Computed values

CH3O adsorbed on the Ir(100) surface
functional: rev-vdW-DF2
net Bader charge on the adsorbate: -0.38 e
work function change on adsorption (one adsorbate per 1.19 nm²): -0.47 eV
highest harmonic wavenumber of the adsorbate: 3017 cm-1

Al(EtCp)I adsorbed on Al-terminated NiAl(100)
functional: rev-vdW-DF2
remark: an adsorbate's ring lies on the surface, and has nearly left its metal
net Bader charge on the adsorbate: -3.05 e
work function change on adsorption (one adsorbate per 1.0 nm²): -0.10 eV
highest harmonic wavenumber of the adsorbate: 3005 cm-1